Computed values

Ir1 La1 O6 Sb1 (P312) by r2SCAN => calculated E$_{gap}$ with SO coupling 0.35 eV
sodium bismuth neptunium selenide (Na$_{3}$BiNp$_{2}$Se$_{6}$) (C2/m) by r2SCAN+rVV10 => calculated E$_{gap}$ with SO coupling 0.75 eV
calcium tin sulfide (CaSnS$_{2}$) (Pmn2$_{1}$) by r2SCAN => calculated E$_{gap}$ with SO coupling 0.70 eV
calcium iridium fluoride (CaIrF$_{6}$) (R$\bar{3}$) by r2SCAN => calculated E$_{gap}$ with SO coupling 0.70 eV